[PBEsol] Li2NaInCl6 [R3, no. 146]: theoretical bandgap = 3.65 eV
[HSE06] ordered ScSb0.5P0.5 [P63/mmc, no. 194]: theoretical bandgap = 0.00 eV
[HSE06] Li2Ga2SeTe3 [C2, no. 5]: theoretical bandgap = 2.63 eV
[HSE12] ScGa3O6 [P-6m2, no. 187]: theoretical bandgap = 4.31 eV